At the HSE06 on r²SCAN geometries level, As replacing Ga at the As-core 60-degree full dislocation in cubic GaAs [F-43m] (Burgers vector 1/2⟨110⟩, line along ⟨110⟩, glide plane (111), core structure: glide set, with a 5/7 ring and a single period, one defect per 16.0 Å of line) (remark: the same calculation in r2SCAN missed its lab check in Si) shows a defect–dislocation binding energy at midgap E$_{F}$, q = 0 at the core and q = +1 in the bulk, positive for attraction of 0.90 eV, a binding energy to the dislocation in charge state +2 (positive = attractive) of 0.92 eV, a binding energy to the dislocation in charge state +1 (positive = attractive) of 0.75 eV and a binding energy to the dislocation in charge state 0 (positive = attractive) of 1.08 eV.
According to HSE06 on r²SCAN geometries, interstitial nitrogen at the basal 90° Shockley partial with an carbon core in hexagonal SiC [P6$_{3}$mc] (4H polytype, Burgers vector 1/3⟨1-100⟩, line along ⟨11-20⟩, glide plane (0001), core structure: glide set, with the double-period reconstruction, one defect per 12.3 Å of line) (remark: the same calculation in r2SCAN missed its lab check in Si) has a binding energy to the dislocation (positive = attractive) at a Fermi level 0.49 eV above the VBM of 4.27 eV and a binding energy to the dislocation (positive = attractive) at a Fermi level 2.91 eV above the VBM of 3.77 eV.
According to r2SCAN, Ag substituting for Ge at the 90° Shockley partial in cubic Ge [Fd-3m] (Burgers vector 1/6⟨112⟩, line along ⟨110⟩, glide plane (111), core structure: glide set, with the double-period reconstruction, one defect per 16.1 Å of line) (remark: this method missed its lab check in Si) has a binding energy to the dislocation in charge state -1 (positive = attractive) of 1.30 eV.
At the r2SCAN level, Mn substituting for Si at the 90° Shockley partial in cubic Si [Fd-3m] (Burgers vector 1/6⟨112⟩, line along ⟨110⟩, glide plane (111), core structure: glide set, with the double-period reconstruction, one defect per 15.4 Å of line) (remark: this method missed its lab check) shows a defect–dislocation binding energy at midgap E$_{F}$, q = -1 at the core and q = 0 in the bulk, positive for attraction of 1.05 eV, a binding energy to the dislocation in charge state 0 (positive = attractive) of 0.97 eV and a binding energy to the dislocation in charge state -1 (positive = attractive) of 1.17 eV.
According to dielectric-dependent r²SCAN hybrid on r²SCAN geometries, C_P at the In core of the 90° Shockley partial dislocation in cubic InP [F-43m] (Burgers vector 1/6⟨112⟩, line along ⟨110⟩, glide plane (111), core structure: glide set, with the double-period reconstruction, one defect per 16.7 Å of line) (remark: the same calculation in r2SCAN missed its lab check in Si; includes the potential of a charged line, which depends on the cell) has an E$_{bind}$ to the dislocation, positive when bound, E$_{F}$ at 64% of E$_{g}$ from the valence band maximum, q$_{core}$ = +1 and q$_{bulk}$ = -1 of 0.35 eV.
At the HSE06 on r²SCAN geometries level, F substituting for N at an a-type threading edge dislocation (TED) in hexagonal GaN [P6$_{3}$mc] (Burgers vector 1/3⟨11-20⟩, line along [0001], glide plane (1-100), core structure: 8 ring, one defect per 10.4 Å of line) (remark: the same calculation in r2SCAN missed its lab check in Si; the clean core has a lower form, which was corrected for; the core shifts or is rebuilt, so it depends on the defects' spacing) shows a defect–dislocation binding energy at midgap E$_{F}$, q = 0 at the core and q = +2 in the bulk, positive for attraction of 2.37 eV, a binding energy to the dislocation in charge state +2 (positive = attractive) of 1.94 eV and a binding energy to the dislocation in charge state 0 (positive = attractive) of 4.52 eV.